[PET-OMat-S (machine-learned potential)] Pt3Fe (P4/mmm, #123), +0.8% uniaxial strain parallel to [100]: strain energy = 0.432 meV/atom, uniaxial stress (tension positive) = 1.161 GPa
[PBE] Al4C2Ge (R3m), at 3 GPa (remark: doubtful: the k-mesh, or the interpolation on it, may be too coarse): a = 3.198 Å, unit-cell parameter c = 33.77 Å, minimum distance from Al to its nearest neighbors = 1.875 Å, distance from aluminum to the furthest atom in its first coordination sphere = 2.367 Å
[PBE] Ba2TiSnO6 (P4/mmm, #123), (001) in-plane biaxial strain of +1% (remark: doubtful): reciprocal of the direction-averaged inverse hole effective mass = 1.160 m_e
[PBE] ZnTe (P6422): ΔE_f = -0.31 eV per atom; vs experiment: ZnTe (F-43m): formation enthalpy -117.57 kJ/mol
[r²SCAN] InAl5N6 (P3m1, #156) (remark: doubtful: it includes the strain energy of another functional's geometry): ΔE_f = -1.36 eV per atom
[PBE] ScSnSe2I (I-4m2, #119), +3% uniaxial strain parallel to [001]: strain energy = 5.048 meV/atom, uniaxial stress (tension positive) = 1.614 GPa
[PBE] Ta8C5 (R-3m, #166), +3% uniaxial strain parallel to [0001]: average transverse strain = -0.816 %
[SevenNet-l3i5 (machine-learned potential)] MnPdPt3Ni3 (P4mm, #99): Hill-averaged shear modulus G_H = 25.00 GPa, Hill-averaged Young's modulus = 70.71 GPa, elastic modulus C11 = 229.6 GPa, elastic modulus C12 = 129.0 GPa, elastic modulus C13 = 113.3 GPa, elastic modulus C33 = 134.1 GPa